With DFT (r2SCAN), we obtain for Pt₃Ga₂Sb (Cmcm) an antimony 5s occupation number per atom of 1.6, an occupied Sb 5s band center relative to the Fermi level of -10.02 eV, an antimony 5p occupation number per atom of 3.1 and an occupied Sb 5p band center relative to the Fermi level of -4.42 eV.
Calculations on TaV₂WMo₅ (Cmc2₁) with DFT (r2SCAN) yield a tantalum 5d occupation number per atom of 4.0, an occupied Ta 5d band center relative to the Fermi level of -2.18 eV, a vanadium 3d occupation number per atom of 3.9, an occupied V 3d band center relative to the Fermi level of -1.61 eV, a tungsten 5d occupation number per atom of 4.9 and an occupied W 5d band center relative to the Fermi level of -2.55 eV.
With r2SCAN+rVV10, we obtain for NaMnUSe₄ (Imma) a manganese 3d occupation number per atom of 5.3, an occupied Mn 3d band center relative to the Fermi level of -3.27 eV, a uranium 6d occupation number per atom of 2.5, a uranium 5f occupation number per atom of 2.9, an occupied U 5f band center relative to the Fermi level of -1.07 eV and a selenium 4p occupation number per atom of 4.6.
With DFT (r2SCAN), we obtain for La₃CuSn₃ (C2/m) a tin 5s occupation number per atom of 1.4, an occupied Sn 5s band center relative to the Fermi level of -7.30 eV, a tin 5p occupation number per atom of 2.9 and an occupied Sn 5p band center relative to the Fermi level of -2.02 eV.
With DFT (r2SCAN), we obtain for CrGa₁₂Al₆ (P1̄) an aluminum 3p occupation number per atom of 2.0 and an occupied Al 3p band center relative to the Fermi level of -4.40 eV.
With DFT (r2SCAN), we obtain for Rh₄Zn₂GaGe (P4/mmm) a rhodium 4d occupation number per atom of 8.6, an occupied Rh 4d band center relative to the Fermi level of -2.85 eV, a zinc 3d occupation number per atom of 10, an occupied Zn 3d band center relative to the Fermi level of -7.59 eV, a gallium 4s occupation number per atom of 1.2 and an occupied Ga 4s band center relative to the Fermi level of -7.85 eV.
With DFT (r2SCAN), we obtain for Hf₂Rh₄Pd₂B (I4/mmm) a hafnium 5d occupation number per atom of 2.7, an occupied Hf 5d band center relative to the Fermi level of -3.02 eV, a palladium 4d occupation number per atom of 9.2, an occupied Pd 4d band center relative to the Fermi level of -3.70 eV, a rhodium 4d occupation number per atom of 8.3 and an occupied Rh 4d band center relative to the Fermi level of -2.66 eV.
With DFT (r2SCAN), we obtain for Ti₃CSbN (P3̄m1) a titanium 3d occupation number per atom of 2.8, an occupied Ti 3d band center relative to the Fermi level of -3.05 eV, a carbon 2p occupation number per atom of 3.4, an occupied C 2p band center relative to the Fermi level of -3.61 eV, an antimony 5s occupation number per atom of 1.6 and an occupied Sb 5s band center relative to the Fermi level of -10.37 eV.
With r2SCAN+rVV10, we obtain for Cs₂RbTl₃I₆ (C2/m) a thallium 6p occupation number per atom of 0.9, an iodine 5p occupation number per atom of 5.5 and an iodine 5p band centre (filled states only, valence band top at zero) of -0.97 eV.
With DFT (r2SCAN), we obtain for MgRuSi₂ (Cmcm) a ruthenium 4d occupation number per atom of 7.7, an occupied Ru 4d band center relative to the Fermi level of -3.52 eV, a silicon 3p occupation number per atom of 3.0 and an occupied Si 3p band center relative to the Fermi level of -4.52 eV.
Calculations on K₂WOCl₅ (I4mm) with r2SCAN+U+rVV10 yield a potassium 3p occupation number per atom of 6.0, a potassium 3p band centre (filled states only, valence band top at zero) of -12.23 eV, a tungsten 5d occupation number per atom of 3.6, a tungsten 5d band centre (filled states only, valence band top at zero) of -3.82 eV, an oxygen 2p occupation number per atom of 4.6 and an oxygen 2p band centre (filled states only, valence band top at zero) of -3.49 eV.
With r2SCAN+rVV10, we obtain for C16H16Au2Cl4CuN10 (C2/m) a nitrogen 2p occupation number per atom of 3.6, a nitrogen 2p band centre (filled states only, valence band top at zero) of -3.21 eV, a hydrogen 1s occupation number per atom of 0.6, a hydrogen 1s band centre (filled states only, valence band top at zero) of -5.17 eV, a chlorine 3p occupation number per atom of 5.4 and a chlorine 3p band centre (filled states only, valence band top at zero) of -1.69 eV.
Calculations on EuNi₉Ge₄ (I4/mcm) with DFT (r2SCAN) yield a germanium 4s occupation number per atom of 1.4, an occupied Ge 4s band center relative to the Fermi level of -9.73 eV, a germanium 4p occupation number per atom of 3.1 and an occupied Ge 4p band center relative to the Fermi level of -4.41 eV.
Calculations on LiLaZr₂N₄ (Cmcm) with DFT (r2SCAN) yield a lanthanum 5d occupation number per atom of 1.4, a lanthanum 5d band centre (filled states only, valence band top at zero) of -2.40 eV, a lanthanum 4f occupation number per atom of 0.2, a lanthanum 4f band centre (filled states only, valence band top at zero) of -1.48 eV, a zirconium 4d occupation number per atom of 2.1 and a zirconium 4d band centre (filled states only, valence band top at zero) of -2.82 eV.
With DFT (r2SCAN), we obtain for La₃RhO₇ (Cmcm) a lanthanum 5d occupation number per atom of 1.1, a lanthanum 5d band centre (filled states only, valence band top at zero) of -2.78 eV, a lanthanum 4f occupation number per atom of 0.2, a lanthanum 4f band centre (filled states only, valence band top at zero) of -1.80 eV, a rhodium 4d occupation number per atom of 6.7 and a rhodium 4d band centre (filled states only, valence band top at zero) of -4.09 eV.
With DFT (r2SCAN), we obtain for Ag₃Au₂Zn₄ (C2/m) a silver 4d occupation number per atom of 9.9, an occupied Ag 4d band center relative to the Fermi level of -5.23 eV, a gold 5d occupation number per atom of 9.8, an occupied Au 5d band center relative to the Fermi level of -5.04 eV, a zinc 3d occupation number per atom of 10 and an occupied Zn 3d band center relative to the Fermi level of -7.82 eV.